Calculated properties

Formula; Symmetry; Case; experimental value; Functional; Result
B2 NiMn; -; uniaxial strain ∥ [001]: +4.5%; -; LAK; "density of states within about 0.2 eV of the Fermi energy 0.396 states/eV per atom; mean Fermi speed 4.895 10⁵ m/s; degree of spin polarisation around EF -24.05 %; max. atomic spin moment ms 3.907 Bohr magnetons; E(ε) − E(0) 10.19 meV/atom; longitudinal stress in uniaxial tension (+) or compression (−) 4.575 GPa"
Sr₂HfZrP₄; P2/m; -; -; BEEF-vdW; heat of formation -1.23 eV per atom
Mg3Ge2CN6; C2/m; -; -; GGA-PBEsol; mean atomic volume 12.0 Å3/atom
MnPt₈; I4/mmm; [100]–[001] shear strain: +2.25%; -; vdW-DF-cx; magnetization M 0.50 μ_B/atom
SrZnAsF; P4/nmm; -; -; GGA-PBEsol; theoretical bandgap 0.69 eV
ZrPt2Cu; I4/mmm; on the lattice of TiPt2Cu; -; TM; "density of states within about 0.2 eV of the Fermi energy 0.354 states/eV per atom; mean Fermi speed 5.954 10⁵ m/s"
Ba₂AgAuO₄; C2/m; [100]–[001] shear strain: +2.25%; -; HSE06 hybrid DFT; lowest optical-branch frequency at the BZ center (negative for an imaginary mode) 45.40 1/cm
Sn2CGe; P63mc; -3.6% biaxial strain in the (10-10) plane; -; LDA+SOC; density of states within about 0.2 eV of the Fermi energy 0.184 states/eV per atom
BaSnF₆; R3̄m; uniaxial strain ∥ [112̄0]: -2%; -; PBEsol+D3; theoretical bandgap 4.54 eV
CuPtSb; F4̄3m; -; -; r2SCAN meta-GGA; "electron-phonon coupling strength λ 1.313; electron mean free path λ (300 K) 3.314 nm"
Mg₂GeSe₄; I4̄2m; -; Mg2GeSe4 (orthorhombic, Pnma): band gap = 2.02 eV (single crystal); r2SCAN+SOC; theoretical bandgap 2.39 eV
KCa₂InCl₆; R3; constrained to the KCa₂InBr₆ lattice; -; DD-r2SCANH; theoretical minimum direct band gap 6.805 eV